Computed values

[G0W0@ωB97X-D3(BJ)//ωB97X-D3(BJ)] gaseous SiF4(py), name: tetrafluoro(pyridine)silicon: vertical ionization energy from occupied level 1 (counted from the HOMO, degenerate levels as one) = 10.7 eV, vertical ionization energy from occupied level 2 (counted from the HOMO, degenerate levels as one) = 11.6 eV, vertical ionization energy from occupied level 3 (counted from the HOMO, degenerate levels as one) = 12.2 eV, vertical ionization energy from occupied level 4 (counted from the HOMO, degenerate levels as one) = 14.0 eV, vertical ionization energy from occupied level 5 (counted from the HOMO, degenerate levels as one) = 14.2 eV, vertical ionization energy from occupied level 6 (counted from the HOMO, degenerate levels as one) = 14.6 eV
[G0W0@ωB97X-D3(BJ)//ωB97X-D3(BJ)] gaseous GeH3(NHMe), name: (methylamino)germane: vertical ionization energy from occupied level 1 (counted from the HOMO, degenerate levels as one) = 9.2 eV, vertical ionization energy from occupied level 2 (counted from the HOMO, degenerate levels as one) = 12.1 eV, vertical ionization energy from occupied level 3 (counted from the HOMO, degenerate levels as one) = 12.4 eV, vertical ionization energy from occupied level 4 (counted from the HOMO, degenerate levels as one) = 12.6 eV, vertical ionization energy from occupied level 5 (counted from the HOMO, degenerate levels as one) = 14.3 eV, vertical ionization energy from occupied level 6 (counted from the HOMO, degenerate levels as one) = 15.0 eV
[G0W0@ωB97X-D3(BJ)//ωB97X-D3(BJ)] gaseous Ni(NH2), name: amidonickel (remark: not checked against measurements): vertical ionization energy from occupied level 1 (counted from the HOMO, degenerate levels as one) = 7.5 eV, vertical ionization energy from occupied level 2 (counted from the HOMO, degenerate levels as one) = 8.2 eV, vertical ionization energy from occupied level 3 (counted from the HOMO, degenerate levels as one) = 8.4 eV, vertical ionization energy from occupied level 4 (counted from the HOMO, degenerate levels as one) = 8.6 eV, vertical ionization energy from occupied level 5 (counted from the HOMO, degenerate levels as one) = 8.6 eV, vertical ionization energy from occupied level 6 (counted from the HOMO, degenerate levels as one) = 8.7 eV
[G0W0@ωB97X-D3(BJ)//ωB97X-D3(BJ)] gaseous InMe2(SiCl3), name: dimethyl(trichlorosilyl)indium: vertical ionization energy from occupied level 1 (counted from the HOMO, degenerate levels as one) = 9.3 eV
[G0W0@ωB97X-D3(BJ)//ωB97X-D3(BJ)] gaseous SnHBr3, name: tribromohydridotin: vertical ionization energy from occupied level 1 (counted from the HOMO, degenerate levels as one) = 11.0 eV
[G0W0@ωB97X-D3(BJ)//ωB97X-D3(BJ)] gaseous IrOBr2, name: dibromooxoiridium (remark: not checked against measurements): vertical ionization energy from occupied level 1 (counted from the HOMO, degenerate levels as one) = 9.5 eV, vertical ionization energy from occupied level 2 (counted from the HOMO, degenerate levels as one) = 9.6 eV, vertical ionization energy from occupied level 3 (counted from the HOMO, degenerate levels as one) = 9.8 eV, vertical ionization energy from occupied level 4 (counted from the HOMO, degenerate levels as one) = 10.0 eV, vertical ionization energy from occupied level 5 (counted from the HOMO, degenerate levels as one) = 10.4 eV, vertical ionization energy from occupied level 6 (counted from the HOMO, degenerate levels as one) = 11.3 eV
[G0W0@ωB97X-D3(BJ)//ωB97X-D3(BJ)] gaseous C3H8, name: propane: vertical ionization energy from occupied level 1 (counted from the HOMO, degenerate levels as one) = 12.2 eV, vertical ionization energy from occupied level 2 (counted from the HOMO, degenerate levels as one) = 12.3 eV, vertical ionization energy from occupied level 3 (counted from the HOMO, degenerate levels as one) = 13.8 eV, vertical ionization energy from occupied level 4 (counted from the HOMO, degenerate levels as one) = 14.2 eV, vertical ionization energy from occupied level 5 (counted from the HOMO, degenerate levels as one) = 15.4 eV, vertical ionization energy from occupied level 6 (counted from the HOMO, degenerate levels as one) = 16.0 eV
[G0W0@ωB97X-D3(BJ)//ωB97X-D3(BJ)] gaseous WCl5(thf), name: pentachloro(tetrahydrofuran)tungsten (remark: not checked against measurements): vertical ionization energy from occupied level 1 (counted from the HOMO, degenerate levels as one) = 8.2 eV, vertical ionization energy from occupied level 2 (counted from the HOMO, degenerate levels as one) = 10.5 eV, vertical ionization energy from occupied level 3 (counted from the HOMO, degenerate levels as one) = 10.9 eV, vertical ionization energy from occupied level 4 (counted from the HOMO, degenerate levels as one) = 11.2 eV, vertical ionization energy from occupied level 5 (counted from the HOMO, degenerate levels as one) = 11.5 eV, vertical ionization energy from occupied level 6 (counted from the HOMO, degenerate levels as one) = 11.6 eV
[G0W0@ωB97X-D3(BJ)//ωB97X-D3(BJ)] gaseous GeCl2I, name: dichloroiodogermyl radical (remark: not checked against measurements): vertical ionization energy from occupied level 1 (counted from the HOMO, degenerate levels as one) = 9.3 eV, vertical ionization energy from occupied level 2 (counted from the HOMO, degenerate levels as one) = 10.4 eV, vertical ionization energy from occupied level 3 (counted from the HOMO, degenerate levels as one) = 10.7 eV, vertical ionization energy from occupied level 4 (counted from the HOMO, degenerate levels as one) = 11.7 eV, vertical ionization energy from occupied level 5 (counted from the HOMO, degenerate levels as one) = 12.0 eV, vertical ionization energy from occupied level 6 (counted from the HOMO, degenerate levels as one) = 12.2 eV
[G0W0@ωB97X-D3(BJ)//ωB97X-D3(BJ)] gaseous Pt(CO), name: carbonylplatinum (remark: not checked against measurements): vertical ionization energy from occupied level 1 (counted from the HOMO, degenerate levels as one) = 8.9 eV, vertical ionization energy from occupied level 2 (counted from the HOMO, degenerate levels as one) = 9.1 eV, vertical ionization energy from occupied level 3 (counted from the HOMO, degenerate levels as one) = 10.4 eV, vertical ionization energy from occupied level 4 (counted from the HOMO, degenerate levels as one) = 15.9 eV, vertical ionization energy from occupied level 5 (counted from the HOMO, degenerate levels as one) = 16.7 eV, vertical ionization energy from occupied level 6 (counted from the HOMO, degenerate levels as one) = 19.3 eV
[G0W0@ωB97X-D3(BJ)//ωB97X-D3(BJ)] gaseous Mo(NtBu)2Cl2, name: bis(tert-butylimido)dichloromolybdenum (remark: not checked against measurements): vertical ionization energy from occupied level 1 (counted from the HOMO, degenerate levels as one) = 9.2 eV, vertical ionization energy from occupied level 2 (counted from the HOMO, degenerate levels as one) = 9.7 eV, vertical ionization energy from occupied level 3 (counted from the HOMO, degenerate levels as one) = 10.1 eV, vertical ionization energy from occupied level 4 (counted from the HOMO, degenerate levels as one) = 10.6 eV, vertical ionization energy from occupied level 5 (counted from the HOMO, degenerate levels as one) = 11.2 eV, vertical ionization energy from occupied level 6 (counted from the HOMO, degenerate levels as one) = 11.5 eV
[G0W0@ωB97X-D3(BJ)//ωB97X-D3(BJ)] gaseous Ru(CO)3(PH3), name: tricarbonyl(phosphine)ruthenium (remark: not checked against measurements): vertical ionization energy from occupied level 1 (counted from the HOMO, degenerate levels as one) = 7.6 eV, vertical ionization energy from occupied level 2 (counted from the HOMO, degenerate levels as one) = 7.8 eV, vertical ionization energy from occupied level 3 (counted from the HOMO, degenerate levels as one) = 8.5 eV, vertical ionization energy from occupied level 4 (counted from the HOMO, degenerate levels as one) = 9.5 eV, vertical ionization energy from occupied level 5 (counted from the HOMO, degenerate levels as one) = 11.8 eV, vertical ionization energy from occupied level 6 (counted from the HOMO, degenerate levels as one) = 14.0 eV
[G0W0@ωB97X-D3(BJ)//ωB97X-D3(BJ)] gaseous Al(iBu)2, name: diisobutylaluminium (remark: not checked against measurements): vertical ionization energy from occupied level 1 (counted from the HOMO, degenerate levels as one) = 7.0 eV, vertical ionization energy from occupied level 2 (counted from the HOMO, degenerate levels as one) = 9.0 eV, vertical ionization energy from occupied level 3 (counted from the HOMO, degenerate levels as one) = 9.4 eV, vertical ionization energy from occupied level 4 (counted from the HOMO, degenerate levels as one) = 11.2 eV, vertical ionization energy from occupied level 5 (counted from the HOMO, degenerate levels as one) = 11.6 eV, vertical ionization energy from occupied level 6 (counted from the HOMO, degenerate levels as one) = 11.7 eV
[G0W0@ωB97X-D3(BJ)//ωB97X-D3(BJ)] gaseous PMe2(NEtMe), name: (ethylmethylamino)dimethylphosphine: vertical ionization energy from occupied level 1 (counted from the HOMO, degenerate levels as one) = 8.5 eV, vertical ionization energy from occupied level 2 (counted from the HOMO, degenerate levels as one) = 8.5 eV, vertical ionization energy from occupied level 3 (counted from the HOMO, degenerate levels as one) = 11.8 eV, vertical ionization energy from occupied level 4 (counted from the HOMO, degenerate levels as one) = 12.0 eV, vertical ionization energy from occupied level 5 (counted from the HOMO, degenerate levels as one) = 12.5 eV, vertical ionization energy from occupied level 6 (counted from the HOMO, degenerate levels as one) = 13.2 eV
[G0W0@ωB97X-D3(BJ)//ωB97X-D3(BJ)] gaseous Mo(C2H4)(CO), name: carbonyl(ethylene)molybdenum (remark: not checked against measurements; a ground state's spin is unsure): vertical ionization energy from occupied level 1 (counted from the HOMO, degenerate levels as one) = 7.0 eV, vertical ionization energy from occupied level 2 (counted from the HOMO, degenerate levels as one) = 7.1 eV, vertical ionization energy from occupied level 3 (counted from the HOMO, degenerate levels as one) = 7.7 eV, vertical ionization energy from occupied level 4 (counted from the HOMO, degenerate levels as one) = 7.9 eV, vertical ionization energy from occupied level 5 (counted from the HOMO, degenerate levels as one) = 10.1 eV, vertical ionization energy from occupied level 6 (counted from the HOMO, degenerate levels as one) = 12.6 eV
[G0W0@ωB97X-D3(BJ)//ωB97X-D3(BJ)] gaseous GeO2, name: germanium dioxide: vertical ionization energy from occupied level 1 (counted from the HOMO, degenerate levels as one) = 12.0 eV, vertical ionization energy from occupied level 2 (counted from the HOMO, degenerate levels as one) = 13.4 eV, vertical ionization energy from occupied level 3 (counted from the HOMO, degenerate levels as one) = 13.7 eV, vertical ionization energy from occupied level 4 (counted from the HOMO, degenerate levels as one) = 16.7 eV
[G0W0@ωB97X-D3(BJ)//ωB97X-D3(BJ)] gaseous CHFBr2, name: dibromofluoromethane: vertical ionization energy from occupied level 1 (counted from the HOMO, degenerate levels as one) = 10.8 eV, vertical ionization energy from occupied level 2 (counted from the HOMO, degenerate levels as one) = 11.3 eV, vertical ionization energy from occupied level 3 (counted from the HOMO, degenerate levels as one) = 11.9 eV, vertical ionization energy from occupied level 4 (counted from the HOMO, degenerate levels as one) = 13.5 eV, vertical ionization energy from occupied level 5 (counted from the HOMO, degenerate levels as one) = 14.3 eV, vertical ionization energy from occupied level 6 (counted from the HOMO, degenerate levels as one) = 17.4 eV
[G0W0@ωB97X-D3(BJ)//ωB97X-D3(BJ)] gaseous V(O)H3, name: trihydridooxovanadium (remark: not checked against measurements): vertical ionization energy from occupied level 1 (counted from the HOMO, degenerate levels as one) = 12.0 eV, vertical ionization energy from occupied level 2 (counted from the HOMO, degenerate levels as one) = 12.6 eV, vertical ionization energy from occupied level 3 (counted from the HOMO, degenerate levels as one) = 13.8 eV, vertical ionization energy from occupied level 4 (counted from the HOMO, degenerate levels as one) = 14.0 eV, vertical ionization energy from occupied level 5 (counted from the HOMO, degenerate levels as one) = 29.1 eV
[G0W0@ωB97X-D3(BJ)//ωB97X-D3(BJ)] gaseous MoCl3(PMe3), name: trichloro(trimethylphosphine)molybdenum (remark: not checked against measurements; a ground state's spin is unsure): vertical ionization energy from occupied level 1 (counted from the HOMO, degenerate levels as one) = 7.3 eV, vertical ionization energy from occupied level 2 (counted from the HOMO, degenerate levels as one) = 8.3 eV, vertical ionization energy from occupied level 3 (counted from the HOMO, degenerate levels as one) = 8.5 eV, vertical ionization energy from occupied level 4 (counted from the HOMO, degenerate levels as one) = 10.4 eV, vertical ionization energy from occupied level 5 (counted from the HOMO, degenerate levels as one) = 10.7 eV, vertical ionization energy from occupied level 6 (counted from the HOMO, degenerate levels as one) = 10.9 eV
[G0W0@ωB97X-D3(BJ)//ωB97X-D3(BJ)] gaseous Sc(OH)(OiPr)2, name: hydroxodiisopropoxoscandium (remark: not checked against measurements): vertical ionization energy from occupied level 1 (counted from the HOMO, degenerate levels as one) = 9.7 eV, vertical ionization energy from occupied level 2 (counted from the HOMO, degenerate levels as one) = 10.1 eV, vertical ionization energy from occupied level 3 (counted from the HOMO, degenerate levels as one) = 11.2 eV, vertical ionization energy from occupied level 4 (counted from the HOMO, degenerate levels as one) = 12.6 eV, vertical ionization energy from occupied level 5 (counted from the HOMO, degenerate levels as one) = 12.8 eV, vertical ionization energy from occupied level 6 (counted from the HOMO, degenerate levels as one) = 13.3 eV
[G0W0@ωB97X-D3(BJ)//ωB97X-D3(BJ)] gaseous IBr, name: iodine monobromide: vertical ionization energy from occupied level 1 (counted from the HOMO, degenerate levels as one) = 9.9 eV, vertical ionization energy from occupied level 2 (counted from the HOMO, degenerate levels as one) = 12.2 eV, vertical ionization energy from occupied level 3 (counted from the HOMO, degenerate levels as one) = 13.5 eV
[G0W0@ωB97X-D3(BJ)//ωB97X-D3(BJ)] gaseous Ir(SiH3), name: (silyl)iridium (remark: not checked against measurements): vertical ionization energy from occupied level 1 (counted from the HOMO, degenerate levels as one) = 8.4 eV, vertical ionization energy from occupied level 2 (counted from the HOMO, degenerate levels as one) = 8.7 eV, vertical ionization energy from occupied level 3 (counted from the HOMO, degenerate levels as one) = 9.4 eV, vertical ionization energy from occupied level 4 (counted from the HOMO, degenerate levels as one) = 9.4 eV, vertical ionization energy from occupied level 5 (counted from the HOMO, degenerate levels as one) = 9.6 eV, vertical ionization energy from occupied level 6 (counted from the HOMO, degenerate levels as one) = 10.3 eV
[G0W0@ωB97X-D3(BJ)//ωB97X-D3(BJ)] gaseous GeHEt3, name: triethylgermane: vertical ionization energy from occupied level 1 (counted from the HOMO, degenerate levels as one) = 9.9 eV, vertical ionization energy from occupied level 2 (counted from the HOMO, degenerate levels as one) = 10.8 eV, vertical ionization energy from occupied level 3 (counted from the HOMO, degenerate levels as one) = 12.4 eV, vertical ionization energy from occupied level 4 (counted from the HOMO, degenerate levels as one) = 12.6 eV, vertical ionization energy from occupied level 5 (counted from the HOMO, degenerate levels as one) = 12.9 eV, vertical ionization energy from occupied level 6 (counted from the HOMO, degenerate levels as one) = 13.2 eV
[G0W0@ωB97X-D3(BJ)//ωB97X-D3(BJ)] gaseous TaO2Br, name: bromodioxotantalum (remark: not checked against measurements): vertical ionization energy from occupied level 1 (counted from the HOMO, degenerate levels as one) = 10.9 eV, vertical ionization energy from occupied level 2 (counted from the HOMO, degenerate levels as one) = 11.3 eV, vertical ionization energy from occupied level 3 (counted from the HOMO, degenerate levels as one) = 12.1 eV, vertical ionization energy from occupied level 4 (counted from the HOMO, degenerate levels as one) = 12.3 eV, vertical ionization energy from occupied level 5 (counted from the HOMO, degenerate levels as one) = 12.9 eV, vertical ionization energy from occupied level 6 (counted from the HOMO, degenerate levels as one) = 13.1 eV